{"compound": "V6GeSi", "space_group": "Pm-3", "method": "DFT-r2SCAN", "3d-projected electron count per V site in the occupied bands": 4.0, "centroid of the occupied V 3d PDOS (E_F = 0) [eV]": -1.52, "4s-projected electron count per Ge site in the occupied bands": 1.3, "centroid of the occupied Ge 4s PDOS (E_F = 0) [eV]": -9.63, "4p-projected electron count per Ge site in the occupied bands": 3.3, "centroid of the occupied Ge 4p PDOS (E_F = 0) [eV]": -3.61}
{"compound": "BaLiSb", "space_group": "P63/mmc, hexagonal", "method": "r²SCAN+rVV10", "5p-projected electron count per Ba site in the occupied bands": 6.0, "centre of gravity of the occupied Ba 5p states with respect to the top of the valence band [eV]": -13.41, "5s-projected electron count per Sb site in the occupied bands": 1.7, "centre of gravity of the occupied Sb 5s states with respect to the top of the valence band [eV]": -8.07, "5p-projected electron count per Sb site in the occupied bands": 4.9, "centre of gravity of the occupied Sb 5p states with respect to the top of the valence band [eV]": -1.23}
{"compound": "IrNb2S6", "space_group": "C2/m, monoclinic", "method": "r²SCAN+rVV10", "5d-projected electron count per Ir site in the occupied bands": 7.5, "centroid of the occupied Ir 5d PDOS (E_F = 0) [eV]": -4.48, "4d-projected electron count per Nb site in the occupied bands": 3.9, "3p-projected electron count per S site in the occupied bands": 4.4, "centroid of the occupied S 3p PDOS (E_F = 0) [eV]": -4.13}
{"compound": "Ca2Ga3Ir4Zr", "space_group": "P-4m2, tetragonal", "method": "DFT-r2SCAN", "4p-projected electron count per Ga site in the occupied bands": 2.4, "centroid of the occupied Ga 4p PDOS (E_F = 0) [eV]": -3.14}
{"compound": "AlFe3Ni4", "space_group": "I4/mmm, tetragonal", "method": "DFT-r2SCAN", "3d-projected electron count per Fe site in the occupied bands": 6.7, "centroid of the occupied Fe 3d PDOS (E_F = 0) [eV]": -3.24, "3d-projected electron count per Ni site in the occupied bands": 8.8, "centroid of the occupied Ni 3d PDOS (E_F = 0) [eV]": -2.51, "3p-projected electron count per Al site in the occupied bands": 2.7, "centroid of the occupied Al 3p PDOS (E_F = 0) [eV]": -4.36}
{"compound": "GaMoO4", "space_group": "I41md, tetragonal", "method": "r²SCAN+U", "4s-projected electron count per Ga site in the occupied bands": 0.5, "centre of gravity of the occupied Ga 4s states with respect to the top of the valence band [eV]": -6.16, "4p-projected electron count per Ga site in the occupied bands": 0.7, "centre of gravity of the occupied Ga 4p states with respect to the top of the valence band [eV]": -4.41, "4d-projected electron count per Mo site in the occupied bands": 3.5, "centre of gravity of the occupied Mo 4d states with respect to the top of the valence band [eV]": -3.82}
{"compound": "MgAg5Zn2Ga", "space_group": "Cmc21", "method": "DFT-r2SCAN", "4p-projected electron count per Ga site in the occupied bands": 2.7, "centroid of the occupied Ga 4p PDOS (E_F = 0) [eV]": -3.32}
{"compound": "LaZnSbO", "space_group": "P4/nmm", "method": "DFT-r2SCAN", "5d-projected electron count per La site in the occupied bands": 1.4, "centre of gravity of the occupied La 5d states with respect to the top of the valence band [eV]": -4.42, "4f-projected electron count per La site in the occupied bands": 0.2, "centre of gravity of the occupied La 4f states with respect to the top of the valence band [eV]": -3.47, "3d-projected electron count per Zn site in the occupied bands": 10, "centre of gravity of the occupied Zn 3d states with respect to the top of the valence band [eV]": -7.79}